DFT results

- Cs adatom on a free-standing 1H-MoSe2 monolayer with a V_Se2 column vacancy (top and bottom Se of the same column missing), where it lands: r2SCAN+rVV10 (remark: this method missed its lab check) distance from the sheet's mid-plane 3.77 angstrom
- one Ag atom on free-standing monolayer 1T-SnS2 with two S vacancies, one in each face and as close as they can be, at the transition state for passing through: r2SCAN+rVV10 distance from the sheet's mid-plane 0.45 angstrom, net Bader charge of Ag 0.08 e, Ag magnetic moment (Hirshfeld) 0.00 μB, total magnetic moment 1 μB, shortest Ag-S distance 2.53 angstrom, shortest Ag-Sn distance 2.59 angstrom
- one Pd atom on free-standing graphene with a four-atom hole (one C and its three neighbours) whose 6 rim atoms each carry one H, at the transition state for passing through: r2SCAN+rVV10 distance from the sheet's mid-plane 0.76 angstrom, net Bader charge of Pd 0.30 e, Pd magnetic moment (Hirshfeld) 0.00 μB, total magnetic moment 0 μB, shortest Pd-C distance 2.12 angstrom, sheet distortion energy (E_dist) 0.79 eV
- one Zr atom on unsupported monolayer h-BN with a hole formed by removing one N and its three neighbours, its 6 rim atoms replaced with O, where it lands: r2SCAN+rVV10 (remark: this method missed its lab check) distance from the sheet's mid-plane 0.00 angstrom
- single He atom on freestanding graphene with one C monovacancy, at the transition state for passing through: r2SCAN+rVV10 distance from the midplane of the sheet 0.03 angstrom, in-plane radial distance r from the defect center 0.67 angstrom, net Bader charge of helium -0.05 e, shortest guest–sheet He–C distance 1.14 angstrom, average in-plane displacement of the opening's nearest atoms away from the guest 0.18 angstrom, largest sheet-atom displacement 0.51 angstrom
- single Ag atom on free-standing monolayer 1H-TaS2 with a single Ta vacancy, at its deepest site: rev-vdW-DF2 distance from the sheet's mid-plane 0.21 angstrom, net Bader charge of Ag 0.37 e, Ag magnetic moment (Hirshfeld) 0.00 μB, total magnetic moment 0 μB, shortest Ag-S distance 2.45 angstrom, shortest Ag-Ta distance 3.09 angstrom
- one Ag atom on free-standing graphene with a six-atom hole (one ring) whose 6 rim atoms each carry one F, where it lands: r2SCAN+rVV10 (remark: this method missed its lab check) distance from the sheet's mid-plane 2.82 angstrom
- one Re atom on free-standing pristine monolayer 1T-PtS2, at its deepest site: r2SCAN+rVV10 distance from the sheet's mid-plane 0.53 angstrom, net Bader charge of Re 1.22 e, Re magnetic moment (Hirshfeld) 0.47 μB, total magnetic moment 1 μB, shortest Re-S distance 2.21 angstrom, shortest Re-Pt distance 2.54 angstrom